Simulation summary

Compound & Symmetry & Theory & Volume [Å³ per atom] \\
\hline
ordered Mo₀.₂₅W₀.₇₅Rh₂ & P1̄, No. 2 & DFT-r2SCAN & 14.2 \\